{"compound": "surface reaction CH₃OH_ads → CH₂OH_ads + H_ads on Mo(321) with 2.7 × 10¹⁴ cm⁻² of preadsorbed CH₂CHCH₂", "system": "surface cell area 1.11 nm²", "method": "r²SCAN+rVV10//rev-vdW-DF2", "remark": "the same calculation in rev-vdW-DF2 missed its lab check on clean surfaces' barriers; the layer rearranges into a higher form than its reference, and a lower one may exist; any barrier to entering the layer is left out", "transition-state energy relative to the gas-phase reactant [eV]": -0.11}
{"compound": "amorphous In-Zn-O with In:Zn = 2:1", "system": "O atom (bonded to 4 In; 3.09 Å from the defect) at an O vacancy holding two H (charge +2; as one H on metal and a hydroxyl; the missing O was bonded to 4 In; nearest metals In at 2.1 Å, In at 2.3 Å, In at 2.3 Å, In at 2.7 Å and Zn at 3.7 Å)", "method": "LAK on r²SCAN geometries", "remark": "such values missed their lab check; a learned potential made the glass", "¹⁷O NMR quadrupolar coupling parameter C_Q [MHz]": 2.12}